Simulation summary

1. K2NiO2 [Cmmm], no spin: r2SCAN+rVV10 compression modulus 73 GPa
2. GdPt$_{8}$Sn [#38]: DFT-r2SCAN compression modulus 209 GPa